Task: estimate the r2SCAN+rVV10 result for rhombohedral Rb3CuTe2 [R-3c, No. 167].
Answer: mean atomic volume 44.4 A^3/atom

Task: estimate the r²SCAN result for tetragonal SrPt2In2 [I4/mmm, No. 139].
Answer: partial DOS of Sr 4d states at E_F per eV and Sr atom 0.41, partial DOS of Pt 5d states at E_F per eV and Pt atom 0.32, partial DOS of In 5s states at E_F per eV and In atom 0.088 and partial DOS of In 5p states at E_F per eV and In atom 0.48

Task: estimate the r²SCAN result for hexagonal V4GeC2P [P-6m2, No. 187].
Answer: partial DOS of V 3d states at E_F per eV and V atom 1.15, partial DOS of Ge 4s states at E_F per eV and Ge atom 0.047, partial DOS of Ge 4p states at E_F per eV and Ge atom 0.27, partial DOS of C 2p states at E_F per eV and C atom 0.085 and partial DOS of P 3p states at E_F per eV and P atom 0.12

Q: What does r2SCAN+rVV10 give for tetragonal La2MgSb4 [P-4m2, No. 115]?
A: The 5p orbital population per Sb atom (occupied states) is 3.7 and the E_F-referenced center of mass of the occupied Sb 5p partial DOS is -1.91 eV.

Task: estimate the r²SCAN result for tetragonal Hf3MnNi12 [P4/mmm, No. 123].
Answer: ΔE_f -0.39 eV/atom

Q: What does r2SCAN+rVV10 shifted to the HSE06 gap give for trigonal TlCaBiCl6 [P-31c, No. 163]?
A: The zero-frequency electronic refractive index is 1.89, the ε_∞ is 3.59, the n(589 nm) is 1.95, the birefringence in the long-wavelength limit is 0.019, the birefringence at 589 nm is 0.019 and the V_d is 21.

Task: estimate the r²SCAN result for K3In3RhO8 [R-3m].
Answer: m_e* in the ab plane 2.1 mₑ and effective electron mass in the c direction 5.3 mₑ

Q: What does r²SCAN give for rhombohedral Hf6ON [R-3, No. 148]?
A: The volume-specific absorption cross-section σ_abs/V of a small sphere in H₂O (400–700 nm) is 14 μm²/μm³ and the volume-specific absorption cross-section σ_abs/V of a small sphere in H₂O (700–1350 nm) is 4.5 μm²/μm³.